the polar Pca2₁ phase of Hf0.25Zr0.75O2 with 12.5 cat.% Gd and compensating vacancies on 3.12% of O sites (cell and ions relaxed to zero stress, single Zr21Hf7Gd4O62 SQS cell) was studied in HSE06 hybrid DFT (remark: not checked against measurements; the polar phase is strongly distorted; a more distorted form of the stress-free polar phase is lower; 4f levels left out), where its calculated band-gap energy (counting any defect levels) equals 5.21 eV.
The reaction CH3* + H* → CH4(g) (recombinative desorption) at two bonded surface atoms (Sc-CH3 and N-H) on otherwise unpassivated GaN(10-10) surface (lateral cell area of 1.32 nm²) was studied in RPBE//r²SCAN+rVV10 (remark: not checked against measurements), where its overall reaction energy, products separated equals 0.14 eV.
F_O in a-InGaZnO4 (cooling rate 3 K/ps) (O site coordinated by one Ga (1.90 Å), two Zn (1.92, 2.01 Å) and one In (2.30 Å) in the pristine host, Fermi level at CBM, relative to ½F2 and ½O2) was studied in HSE06 hybrid DFT (remark: a learned potential made the glass; not checked against measurements; one site in one model), where its formation energy of the defect in the +1 charge state equals -0.51 eV.
Within HSE06 hybrid DFT, missing O atom near the interface of amorphous SiO2 with amorphous InGaZnO4, atomistic model 2 (2.1 Å into the amorphous InGaZnO4 from interface 2, total charge +2, reaction: H in the O vacancy + H on a nearby anion → the vacancy + H2) (remark: one path at one site in one model; an end point may not be fully relaxed; not checked against measurements) is found to have a barrier for the forward reaction of 1.10 eV, an activation energy of the reverse reaction of 0.07 eV and a ΔE = E_final − E_initial of 1.03 eV.
cyclo[CH(CH3)CH2CH2CH2CH2]* + * → cyclo[C(CH3)CH2CH2CH2CH2]* + H* over Ru(0001) was studied in optB88-vdW//rev-vdW-DF2 (remark: the same calculation in rev-vdW-DF2 missed its lab check), where its forward barrier Ea,fwd, referenced to the adsorbed reactant equals 0.92 eV and its Ea,app (from the gas-phase reactant) equals 0.07 eV.
The reaction O-H* + Hf(NO3)4 → O-Hf(NO3)3* + HNO3 at a full inhibitor layer of bis(dimethylamino)dimethylsilane (bound by SiMe2(NMe2)2 + H* → SiC4H12N* + C2H7N; 2.1 per nm²) on OH-terminated amorphous SiO2 (4.1 OH nm⁻²) (1.45 nm² surface unit cell, gas-phase pressure of 10 Pa) was studied in transition-state theory on r²SCAN+rVV10 (remark: not checked against measurements; from a constrained structure, not a true saddle; one patch of a glass that a learned potential made; the slab has a lower form; with estimated vibrations), where its Arrhenius activation energy referenced to the adsorbed state at 250 °C equals 0.69 eV, its log10 of the pre-exponential factor for the reaction from the adsorbed state in s⁻¹ at 250 °C equals 11.5, its log10 of the surface reaction rate constant relative to the adsorbed state, k in s⁻¹, T = 250 °C equals 4.9 and its log10 of the reaction probability at 250 °C equals -8.8.
Within rev-vdW-DF2 on r²SCAN+rVV10 geometries, the reaction Si-O + HF → Si-F + H-O of one molecule with one Si-O bond in phosphosilicate glass (PSG) with P:Si = 1:8 (Si32P4O74 model) (lowest of all such bonds tested) (remark: the same calculation in r2SCAN+rVV10 missed its lab check on reaction energies; the glass is a bond-switching model) is found to have a ΔE_rxn (vs. free molecule + empty glass, negative = favourable) of -0.64 eV.
Within r²SCAN+rVV10, w-Al0.67Sc0.33N:(Mg,O) with Mg substituting 8.33% of cations and O substituting 8.33% of anions (cell and ions relaxed to zero stress, single Al28Sc16Mg4N44O4 SQS cell) is found to have an average Z*_Born(Al) for directions perpendicular to c of 2.63 e, an average cc component of the Born effective charge tensor of Al of 2.72 e, an average Z*_Born(Sc) for directions perpendicular to c of 3.03 e, an average cc component of the Born effective charge tensor of Sc of 3.30 e, an average Z*_Born(Mg) for directions perpendicular to c of 1.91 e and an average cc component of the Born effective charge tensor of Mg of 2.13 e.